{"compound": "step-and-terrace 4H-SiC(0001) surface, H-covered, with a step height of one bilayer", "system": "reaction SiH2Cl2(g) + H* → SiH2Cl* + HCl(g) (exchange with a surface group; the two bonds swap partners) at a surface C atom at a step's edge, 2.62 nm² cell", "method": "r2SCAN+rVV10", "formed Si-C bond length in the final state (FS) [Å]": 1.90}